DFT results

Formula	Space group	Method	Reflectivity (450 nm) [%]	Reflectivity (550 nm) [%]	Reflectivity (633 nm) [%]	Reflectivity (650 nm) [%]
LaRh2PdB	P4/mmm	r²SCAN	51	57	54	53
GaAg3	No. 187	r²SCAN	72	86	88	88
ErAsSe	No. 62	r²SCAN	33	46	49	50
Ru3CoCa2Si4	No. 115	r²SCAN	41	47	46	46
LaYRh2In4	Amm2	r²SCAN	52	47	51	51
AgCa2Ge	No. 123	r²SCAN	48	65	65	66
AuPdNb	No. 107	r²SCAN	49	62	66	67
Ga4Pd3RhCa2	No. 115	r²SCAN	58	68	68	69
Ga5Rh6Ta	No. 65	r²SCAN	50	49	47	47
Al2CoSr	No. 63	r²SCAN	38	44	54	56
NbHf2N3	No. 12	r²SCAN	69	77	80	81
AlIr4	No. 87	r²SCAN	67	67	67	68
AgPd3Sb8	No. 148	r²SCAN	65	63	62	62
TaCu	Pmmn	r²SCAN	56	52	54	54
NbRh4Ga3	Pmma	r²SCAN	47	47	49	49
GaAu2BaSi	No. 129	r²SCAN	46	60	60	59